Calculated properties

crystal	space group	case	method	remark	result
monoclinic HfO2	-	defect pair of Sr substituting for Hf and a Cu interstitial (Sr_Hf–Cu_i), charge +2, spin 1/2, about C1 symmetry, nucleus: Hf with 7 O at 2.01 to 2.45 Å, 2.04 Å from the atom with the most spin	DD-PBE0 on HSE06 geometries	-	net spin on the atom (in its Voronoi cell) -0.014 electrons
4H-SiC	-	defect pair of Cl substituting for C and a F interstitial (Cl_C–F_i), 4H polytype, charge -1, spin 1/2, on the hexagonal site of C, about C1 symmetry, nucleus: F with 1 Si at 1.77 Å, part of the defect, 2.84 Å from the atom with the most spin	HSE06	-	net spin on the atom (in its Voronoi cell) 0.004 electrons
monoclinic ZrO2	-	defect pair of Nb substituting for Zr and an O monovacancy (NbZr–VO), charge -1, spin 1, on the O site with 4 Zr at a mean 2.21 Å, about C1 symmetry, nucleus: Zr with 6 O at 2.08 to 2.20 Å, 3.31 Å from the atom with the most spin	r²SCAN on HSE06 geometries	-	net spin on the atom (in its Voronoi cell) 0.057 electrons
anatase (TiO2)	-	vanadium substituting for Ti, charge +2, spin 1/2, about C1 symmetry, nucleus: Ti with 6 O at 1.88 to 2.23 Å, 2.23 Å from the atom with the most spin	r²SCAN on HSE06 geometries	a lower, rearranged state exists	net spin on the atom (in its Voronoi cell) -0.011 electrons
c-Si	-	defect pair of Au at a substitutional site and a vanadium interstitial, charge -1, spin 3/2, about C3v symmetry, nucleus: Si with 4 Si at 2.32 to 2.43 Å and 1 V at 2.49 Å, 2.49 Å from the atom with the most spin, mean of 3 alike	r²SCAN on HSE06 geometries	sensitive to the k-mesh	net spin on the atom (in its Voronoi cell) 0.080 electrons
bixbyite Y2O3	-	defect pair of Hf substituting for Y and N substituting for O (HfY–NO), charge -1, spin 1/2, on the Y site with 6 O at a mean 2.28 Å, about C1 symmetry, nucleus: Y with 6 O at 2.24 to 2.36 Å, 3.8 Å from the atom with the most spin	r²SCAN on HSE06 geometries	-	net spin on the atom (in its Voronoi cell) 0.141 electrons
zircon-type HfSiO4	-	Ge substituting for Hf (GeHf), charge +1, spin 1/2, about C1 symmetry, nucleus: Si with 4 O at 1.57 to 1.67 Å, 1.67 Å from the atom with the most spin	DD-PBE0 on HSE06 geometries	-	net spin on the atom (in its Voronoi cell) -0.013 electrons
rutile GeO2	P42/mnm	Si on Ge's site next to a vacancy of Ge, charge -2, spin 1, about C1 symmetry, nucleus: O with 1 Si at 1.80 Å and 1 Ge at 1.93 Å, 4.16 Å from the atom with the most spin	r²SCAN on HSE06 geometries	-	net spin on the atom (in its Voronoi cell) 0.786 electrons
ZrHfO4	No. 7	defect pair of Y substituting for Hf and a H interstitial (Y_Hf–H_i), polar orthorhombic phase, Hf and Zr in alternate (001) planes, charge +1, spin 1/2, about C1 symmetry, nucleus: Y with 8 O at 2.14 to 3.06 Å and 1 H at 2.74 Å, part of the defect, 2.38 Å from the atom with the most spin	PBEsol on HSE06 geometries	-	net spin on the atom (in its Voronoi cell) -0.001 electrons
alpha-Al2O3	No. 167	defect pair of Y substituting for Al and an O monovacancy (YAl–VO), charge -1, spin 1/2, about C1 symmetry, nucleus: Y with 7 O at 2.12 to 2.99 Å, part of the defect and with the most spin	PBEsol on HSE06 geometries	-	net spin on the atom (in its Voronoi cell) 0.350 electrons
diamond-cubic Ge	Fd-3m	C on Ge's site next to a vacancy of Ge, at the measured lattice, charge -3, spin 1/2, about Cs symmetry, nucleus: Ge with 1 C at 1.99 Å and 3 Ge at 2.49 to 2.51 Å, 1.99 Å from the atom with the most spin, mean of 3 alike	HSE06	-	net spin on the atom (in its Voronoi cell) -0.012 electrons; net s spin on the atom (in its PAW sphere) -0.004 electrons; net p spin on the atom (in its PAW sphere) -0.019 electrons; net d spin on the atom (in its PAW sphere) 0.010 electrons
hexagonal La2O3	No. 164	Ni substituting for La (NiLa), charge +1, spin 2, about Cs symmetry, nucleus: La with 7 O at 2.35 to 2.79 Å, 3.93 Å from the atom with the most spin, mean of 2 alike	HSE06	a lower, rearranged state exists	net spin on the atom (in its Voronoi cell) 0.004 electrons; net p spin on the atom (in its PAW sphere) 0.001 electrons; net d spin on the atom (in its PAW sphere) 0.001 electrons; net f spin on the atom (in its PAW sphere) 0.001 electrons